Calculated properties

A surface O atom (bonded to Si, and to Si of the adsorbate; 0.5 Å below the adsorbate-free surface's top heavy atom) beside reacted SiH3(NiPr2) (split into C6H16NSi (on O) and H (on Si)) on amorphous SiO2 with 4.1 OH groups/nm² (coverage 0.69 per nm²) was studied in PBEsol ΔSCF on r2SCAN+rVV10 geometries (remark: its lab check passed, but had no case like this; one small patch, and a learned potential made the glass; the surface is metastable, as it has a lower form; other products may be lower), where its core-level O 1s binding energy (from the vacuum level of the adsorbate-free surface, calibrated to one measured line) equals 538.13 eV and its core-level O 1s binding-energy shift (relative to the substrate's own line) equals -0.03 eV.
Within scalar-relativistic ωB97M-V, an isolated pair of neutral Cu and Y atoms (lowest electronic state found, relative to the separate atoms) (remark: not checked against measurements) is found to have an interaction energy (1.2 Å apart) of 45.39 eV, an interaction energy (1.3 Å apart) of 28.72 eV, an interaction energy (1.4 Å apart) of 18.17 eV, an interaction energy (1.5 Å apart) of 11.52 eV, an interaction energy (1.6 Å apart) of 7.303 eV and an interaction energy (1.8 Å apart) of 2.630 eV.
An O atom (neighbours Zn at 1.90 Å (which has 4 O), In at 2.05 Å (4 O), In at 2.10 Å (5 O); 2.63 Å from the defect) at interstitial H (charge 0; as H on metal; nearest metals In at 1.8 Å, Ga at 3.0 Å, Ga at 3.6 Å, Zn at 3.6 Å and Zn at 4.3 Å) in low-density amorphous InGaZnO4 (4.75 g/cm³) was studied in HSE06 on r2SCAN geometries (remark: a learned potential made the glass; the structure isn't a minimum in HSE06; this form is never the stable one in HSE06), where its net s spin on the atom (in its PAW sphere) equals 0.005 electrons and its net p spin on the atom (in its PAW sphere) equals 0.150 electrons.
The reaction SiH3(NiPr2) → SiH3* + NiPr2* (SiH3(NiPr2) = (diisopropylamino)silane) at a full inhibitor layer of butanethiol (bound by BuSH → C4H9S* + ½ H2; 5.7 per nm²) on bare Ru(0001) (1.57 nm² cell, gas at 10 Pa) was studied in transition-state theory on r2SCAN+rVV10 (remark: not checked against measurements; from a constrained structure, not a true saddle; the final products' energy is unknown; the inhibitors move aside, over an unknown barrier; with estimated vibrations), where its log10 of the net rate per site in s⁻¹, ignoring competing reactions (150 °C) equals -62.4, its log10 of the net rate per site in s⁻¹, ignoring competing reactions (250 °C) equals -50.6 and its log10 of the net rate per site in s⁻¹, ignoring competing reactions (350 °C) equals -42.6.
Within DD-r2SCAN, a Ga vacancy defect in β-Ga2O3 [C2/m, #12] (on the Ga site with 4 O neighbours at a mean 1.84 Å, net spin 2 μB at charge -1 and 1 μB at charge -2, in a metastable form at charge -1) (remark: one charge is never the lowest (negative U); such values missed their lab check) is found to have an emission width at 0 K (electron capture at charge -1) of 0.61 eV.
Nb5N6 [P63/mcm, #193] (r2SCAN structure) was studied in LAK, where its ballistic conductance per area (across the (0001) plane) equals 0.448 ×10¹⁵ S/m², its ballistic conductance per area (across the (10-10) plane) equals 0.360 ×10¹⁵ S/m², its ballistic conductance per area (across the (11-20) plane) equals 0.361 ×10¹⁵ S/m² and its ballistic conductance per area (across the (10-11) plane) equals 0.396 ×10¹⁵ S/m².
gaseous Te (name: tellurium atom) was studied in ωB97M-V//ωB97X-D3(BJ) (remark: not checked against measurements), where its adiabatic ionization energy equals 8.99 eV.
Within HSE06 on r2SCAN+rVV10 geometries, a T-phase (P42/nmc) HfO2 (001) film with 2 layers of metal ions and vacuum on both sides (indexed on a 3.6 × 3.6 × 5.2 Å cell, in-plane lattice relaxed, with areas as cut, bare, held to its symmetry) (remark: not checked against measurements; keeps its phase only while its symmetry is held; the k-mesh can miss a band edge) is found to have an electron affinity (from the bulk band edge, mean of both faces) of 2.60 eV.
flat, adsorbate-free Si-terminated (110) surface of C49-ZrSi2 (cut with its top layer 0.37 Å above the next (Si) layer, primitive surface cell) was studied in PBEsol + Boltzmann transport (remark: the same calculation in r2SCAN missed its lab check on pure metals), where its diffuseness 1 - p of electron scattering (share of drift momentum lost, 0 if specular) equals 0.694, its added resistivity times thickness per surface of a thick film (averaged over current directions) equals 37.87 μΩ cm nm, its added resistivity times thickness per surface of a thick film (current along [001]) equals 24.79 μΩ cm nm, its added resistivity times thickness per surface of a thick film (current along [1-10]) equals 50.99 μΩ cm nm, its diffuseness 1 - p of electron scattering (share of drift momentum lost, 0 if specular) (before relaxation) equals 0.681 and its added resistivity times thickness per surface of a thick film (if it were fully diffuse) equals 54.54 μΩ cm nm.
the first transition state in the aqueous cleavage of the Si-Si bond of SiH2(OH)-Si(SiH3)3 (a cluster model of silicon) by water (3 further explicit waters, in pure water, direct path with no adduct; at this point: Si-O forms, Si-Si breaks and H transfer) was studied in ωB97M-V/SMD//B3LYP-D4, where its Si-Si Wiberg bond order (bond to the leaving group) equals 0.09, its intrinsic atomic orbital charge on the central Si equals 1.36 e, its intrinsic atomic orbital charge on the leaving Si equals -0.56 e and its Si-O Wiberg bond order (forming bond) equals 0.63.
The reaction O-H* + SiMe2(nOct)(NMe2) → O-SiMe2(nOct)* + HNMe2 (SiMe2(nOct)(NMe2) = (dimethylamino)dimethyl(octyl)silane) on amorphous Al2O3 with 7.2 OH/nm² (2.22 nm² cell) was studied in rev-vdW-DF2//r2SCAN+rVV10 (remark: r2SCAN+rVV10 missed its lab check on barriers; a lower path may exist; crowded by its periodic images; one patch of a glass that a learned potential made; the slab has a lower form), where its activation barrier (from the adsorbed state) equals 1.07 eV.
The reaction C2H3O2* + H* → CH4 + CO2* at a full inhibitor layer of acetic acid (bound by AcOH + NH2* → C2H3O2* + NH3; 4.3 per nm²) on NH2/NH-terminated amorphous Si3N4 (4.3 NH2/nm², 4.3 NH/nm²) (1.16 nm² cell) was studied in HSE06-D3(BJ)//r2SCAN+rVV10 (remark: r2SCAN+rVV10 missed its lab check on layers' densities and losses; its edge-sharing tetrahedra may be unusually reactive; one patch of a glass that a learned potential made; the slab has a lower form), where its activation barrier equals 4.00 eV, its reaction energy (to the adsorbed products) equals 0.36 eV, its reaction energy (to the separated products) equals 0.49 eV and its desorption energy of the gaseous product equals 0.13 eV.
Within DFT-HSE06, monoclinic (P21/c) Hf0.5Zr0.5O2 with Mn on 3.12% of the cation sites and compensating vacancies on 1.56% of the O sites (stress-free, one quasi-random Zr16Hf15MnO63 cell) is found to have a mean static permittivity (at fixed strain) of 18.0, a lowest principal static permittivity (at fixed strain) of 15.3, a middle principal static permittivity (at fixed strain) of 18.6 and a highest principal static permittivity (at fixed strain) of 19.9.
Within r2SCAN+rVV10, the reaction Ga(CH3)3(g) → Ga(CH3)2* + CH3* (dissociative adsorption) at two bonded surface atoms (bare Si and bare Si) on otherwise H-covered Si(110) (1.25 nm² cell) is found to have a zero-point correction to the adsorption energy before reaction of 0.01 eV and a zero-point correction to the reaction energy (from the separated reactants to the product) of 0.06 eV.
Within r2SCAN+rVV10, the reaction Si-O + NH3 → Si-NH2 + H-O of one molecule with one Si-O bond in amorphous-phase Si4O5N2 (at one 1.65 Å bond picked for a low transition state, with the attacked Si bonded to 2 O and 2 N, and the leaving O to 2 Si at an angle of 91° to the bond, with the molecule beside it, before it reacts) (remark: a learned potential made the glass) is found to have a distance from the attacked Si to the leaving O of 1.73 Å, a distance from the attacked Si to the molecule's N of 1.85 Å, a distance from the molecule's N to the transferred H of 1.02 Å and a distance from the leaving O to the transferred H of 2.32 Å.
aqueous Si–Si bond cleavage in Si(SiH3)(OH)2-SiH3 (a cluster model of silicon) by H2O with the assistance of NH3 (3 further explicit waters, etchant at 1 mol/L, associative path) was studied in ωB97M-V/C-PCM//B3LYP-D4 (remark: this method missed its lab check; in ωB97M-V/SMD it lies below a neighboring minimum, so is no barrier from that side), where its Gibbs energy of the second transition state relative to the separated reactants (Si-Si breaks and H transfer, 25 °C) equals 43.2 kJ/mol.
EtSH adsorbed on Ge(100)-(2×1), with one OH and one H on each dimer, and every OH on the same side of the row (coverage 0.78 per nm², intact) was studied in r2SCAN+rVV10, where its deformation energy of the surface equals 0.06 eV, its deformation energy of the adsorbate equals 0.00 eV, its interaction energy of the deformed adsorbate and surface equals -0.67 eV and its nonlocal dispersion term of the adsorption energy equals -0.23 eV.
Within PBE0-D3(BJ)/SMD//B3LYP-D4, the H2O2-induced oxidation in water of the Ge–Sn linkage in a GeH2(OH)–SnH3 cluster representing GeSn (3 further explicit waters, etchant at 1 mol/L, one-step oxidation) (remark: this method missed its lab check; B3LYP-D4 and ωB97M-V disagree, so the saddle may be misplaced) is found to have a Gibbs energy barrier at 25 °C (largest rise from the reactants or any minimum reached first) of 126.4 kJ/mol and a log10 of the Eyring rate per bond in s⁻¹ (25 °C, 1 mol/L of etchant) of -9.3.
a GaN(10-10) slab with 1.0 HCl per nm² adsorbed on its originally bare surface (0.99 nm² cell) was studied in HSE06//r2SCAN+rVV10, where its highest occupied level of the slab's upper half (relative to vacuum) equals -6.79 eV and its lowest unoccupied level of the slab's upper half (relative to vacuum) equals -3.90 eV.
Within DD-PBE0, a substitutional H on an O site in amorphous indium gallium oxide (In/Ga = 1/5) (remark: a learned potential made the glass; not checked against measurements; leaves out levels buried in the valence band; some of its traps are shallow in r2SCAN, and may ionise in a larger cell) is found to have a standard deviation over sites of the filled Kohn-Sham defect level (charge -1) of 0.43 eV.
Within harmonic transition-state theory on RPBE//rev-vdW-DF2, the surface reaction Al(CH3)2Cl* + TiF4* → Al(CH3)2ClF* + TiF3* on the Al-terminated γ-TiAl(110) surface (remark: may include the slab's own magnetism; a much lower path may exist) is found to have a log10 of the backward rate constant in s⁻¹ (300 °C, per site at unit coverages) of 1.0.
Within optB88-vdW//rev-vdW-DF2, the reaction MoOF3* → MoOF2* + F* on Mo(110) precovered with 10.7 O per nm² (1.12 nm² cell) (remark: this method puts whole depositions too far uphill; the layer rearranges into a higher form than its reference, and a lower one may exist; an adsorbed state may be short-lived; the layer has a lower arrangement that the search missed) is found to have a reaction energy (each species adsorbed separately) of -0.16 eV.
Within B2GP-PLYP-D3(BJ)//ωB97X-D3(BJ), gaseous Si(GeH3)F3 (name: trifluoro(germyl)silane) is found to have a vertical ionization energy of 11.61 eV.
a T-phase (P42/nmc) ZrO2 (101) film with 5 layers of metal ions and vacuum on both sides (indexed on a 3.6 × 3.6 × 5.2 Å cell, with 4 HF taken up on each face per 45 Å² cell) was studied in r2SCAN+rVV10 (remark: not checked against measurements), where its mean bond length in cation layer 1 (counted from the surface, mean of both faces) equals 2.100 Å, its mean bond length in cation layer 2 (counted from the surface, mean of both faces) equals 2.153 Å and its mean bond length in cation layer 3 (counted from the surface, mean of both faces) equals 2.152 Å.